First-principles data

Formula, Space group, System, Functional, Result
MgCd₃Zn₂O₆, #156, "neutral V_O defect (site 3 of 6), 36-atom supercell, referenced to the pure elements", GGA-PBEsol, ΔEf 2.16 eV
NiFe(001), #51, t_film = 4.3 Å, r²SCAN, electron work function 4.68 eV